First-principles data

Calculations on Cu₃Ag₂Se₄ (space group P-43m) ((001) in-plane biaxial strain of -1.6%) with DFT-PBEsol yield a volume of 20.9 Å³ per atom.